1. V2P (divanadium phosphide) (Pnma), Hf-on-vanadium substitution (13-fold site), 1 in 16: PBEsol+DMFT maximum long-time d-shell magnetic moment in the paramagnetic phase 0.261 Bohr magnetons, max. instantaneous d moment 1.880 Bohr magnetons
2. Ba2RuO2Se2 (C2/m): B3PW91 calculated largest energy gap near the Fermi level 2.055 eV, calculated HOMO-LUMO energy gap ΔE_HL 2.055 eV, maximum local spin moment 1.554 Bohr magnetons
3. GaAuZr4 (P4/mcc), neutral vacancy on the Ga sublattice, 24-atom cell: r2SCAN+D3(BJ)-ATM density of electronic states g(E) within roughly 0.4 eV on either side of the Fermi level 1.100 states/eV per atom
4. Ir2Si (Fm-3m), (110) surface, 11.9 Å film: HSE06 (remark: doubtful) density of electronic states g(E) within roughly 0.2 eV on either side of the Fermi level 0.446 states/eV per atom
5. MoRuAl (I4mm), (110) surface, 4.2 Å film: BEEF-vdW work function Φ 4.81 eV
6. RhHfAs (Pnma), neutral vacancy on the As sublattice, 24-atom cell: r²SCAN mean radial displacement of the defect's first coordination shell (positive outward) -0.148 angstrom, maximum atomic displacement in the host lattice 0.258 angstrom
7. KAsF6 (potassium hexafluoroarsenate) (C2/m), (010)-oriented surface, 3.8 Å film: HISS ionization potential 11.97 eV
8. epsilon-indium sulfide(11-20) slab, 6.6 Å film: LDA ionization potential 6.30 eV